First-principles data

## tetragonal SnGa2MgN4 (No. 121)
r2SCAN+rVV10 results
ΔHf: -0.59 eV/atom

## rhombohedral Ge2TeSe (No. 166)
r2SCAN+rVV10 results
net magnetic moment μ: 0.00 Bohr magnetons per atom

## tetragonal MgTb2 (No. 139)
r²SCAN results
average volume per atom: 29.3 Å3/atom

## α-Ta
r²SCAN results
mean surface energy of the equilibrium morphology: 2.663 J/m²
dominant facet family's share of the equilibrium crystal shape (ECS) area: 55 %
equilibrium morphology flatness: 1
elongation of the equilibrium crystal habit: 1
equilibrium crystal shape (ECS) sphericity Ψ: 0.97
ΔEf (5 nm particle): 0.372 eV/atom
experiment: mean surface energy = 2.5 J/m² (solid at melting point)

## CuCdGaS3 (Cc)
r2SCAN+rVV10 results
ΔHf: -0.71 eV/atom

## tetragonal Ga3AgP2Te2 (No. 115)
G0W0@r2SCAN results
calculated Eg^G₀W₀: 1.16 eV

## monoclinic Ga2InP3 (No. 9)
r²SCAN results
net magnetic moment μ: 0.00 Bohr magnetons per atom

## monoclinic Fe2O5Te (No. 14)
r2SCAN+U results
ΔHf: -1.50 eV/atom

## triclinic Na2Ni(CN)4·3H2O (No. 2)
r²SCAN results
elongation of the equilibrium crystal habit: 1.09
equilibrium morphology flatness: 2.14
dominant facet family's share of the equilibrium crystal shape (ECS) area: 19 %
mean surface energy of the equilibrium morphology: 0.22 J/m²
ΔEf (5 nm particle): -0.528 eV/atom
equilibrium crystal shape (ECS) sphericity Ψ: 0.80

## orthorhombic NiZr3O (No. 63), (010) facet
r²SCAN results
remark: on the Zr side of (010), with the saddle 0.25 eV below the gas
ΔE‡_diss from H2(g) (r²SCAN): 0 eV

## monoclinic In4Se5S (No. 12)
r2SCAN+rVV10 results
elongation of the equilibrium crystal habit: 1.24
dominant facet family's share of the equilibrium crystal shape (ECS) area: 28 %
mean surface energy of the equilibrium morphology: 0.331 J/m²
ΔEf (5 nm particle): -0.556 eV/atom
equilibrium crystal shape (ECS) sphericity Ψ: 0.90

## Ruddlesden-Popper ZrBa2O4 (No. 139)
G0W0 with the Bethe-Salpeter equation (from r2SCAN) results
G0W0-BSE energy of the first direct exciton: 4.91 eV
calculated excitonic binding energy entering the optical bandgap: 0.46 eV